DFT results

- clean Cu(111), reaction Hf(OiPr)4 → C12H27HfO4* + H* (by C-H scission; Hf(OiPr)4 = tetraisopropoxohafnium) at a full inhibitor layer of acetic acid (bound by AcOH → C2H3O2* + ½ H2; 6.7 per nm²), simulation cell cross-section 1.48 nm²: r²SCAN+rVV10 (remark: not checked against measurements; the inhibitors move aside, over an unknown barrier) transition-state energy (relative to the separated reactants) 1.93 eV, activation barrier (from the adsorbed state) 2.75 eV, shift of the transition-state energy by the inhibitor (inhibited less uninhibited surface, each at its best site) 2.95 eV
- a-HfO$_2$ (6.7 OH/nm²), reaction O-H* + ZnEt2 → O-ZnEt* + C2H6 (ZnEt2 = diethylzinc) at a full inhibitor layer of (dimethylamino)trimethylsilane (bound by SiMe3(NMe2) + H* → SiC3H9* + C2H7N; 2.5 per nm²), less one molecule per cell,, simulation cell cross-section 1.19 nm²: ωB97M-V//r²SCAN+rVV10 (remark: not checked against measurements; one patch of a glass that a learned potential made) transition-state energy (relative to the separated reactants) -0.56 eV, activation barrier (from the adsorbed state) 0.48 eV, shift of the transition-state energy by the inhibitor (inhibited less uninhibited surface, each at its best site) -0.29 eV, reaction energy (from the separated reactants to the adsorbed products) -2.26 eV, reaction energy (from the separated reactants to the separated products) -1.84 eV
- bare W(110), reaction [C2H5O]* + MoF6 → F* + [C2H5O]MoF5 at a full inhibitor layer of ethanol (bound by EtOH → C2H5O* + ½ H2; 6.7 per nm²), 1.48 nm² cell: rev-vdW-DF2//r²SCAN+rVV10 (remark: not checked against measurements; the top may be a constrained point on the way into the layer) transition-state energy (relative to the separated reactants) 0.04 eV
- clean Ru(10$\bar{1}$0), reaction HfCl4 → HfCl3* + Cl* at a full inhibitor layer of (dimethylamino)trimethylsilane (bound by SiMe3(NMe2) → SiC5H14N* + ½ H2; 2.2 per nm²), simulation cell cross-section 0.92 nm²: optB88-vdW//r²SCAN+rVV10 (remark: not checked against measurements; its electronic state is in doubt; r2SCAN+rVV10's magnetism here may be an artefact; the top may be a constrained point on the way into the layer) transition-state energy (relative to the separated reactants) -0.48 eV, shift of the transition-state energy by the inhibitor (inhibited less uninhibited surface, each at its best site) 3.12 eV
- SiOCH, modeled as methylated amorphous SiO$_2$ with 2.8 Si-CH$_3$ and 1.4 OH per nm², reaction CoCp(CO)2 → Co(C5H5)(CO)* + CO (CoCp(CO)2 = dicarbonyl(cyclopentadienyl)cobalt) at a full inhibitor layer of acetic acid (bound by AcOH + OH* → C2H3O2* + H2O; 0.7 per nm²), simulation cell cross-section 1.45 nm²: ωB97M-V//r²SCAN+rVV10 (remark: not checked against measurements; its electronic state is in doubt; one patch of a glass that a learned potential made; the slab may have a lower form) transition-state energy (relative to the separated reactants) 0.87 eV, activation barrier (from the adsorbed state) 1.69 eV, shift of the transition-state energy by the inhibitor (inhibited less uninhibited surface, each at its best site) -0.16 eV
- clean TiN(100) surface, reaction [C6H6N]* + TiBr4 → Br* + [C6H6N]TiBr3 at a full inhibitor layer of aniline (bound by aniline → C6H6N* + ½ H2; 4.5 per nm²), simulation cell cross-section 1.78 nm²: r²SCAN+rVV10 (remark: not checked against measurements) transition-state energy (relative to the separated reactants) 1.44 eV, activation barrier (from the adsorbed state) 1.91 eV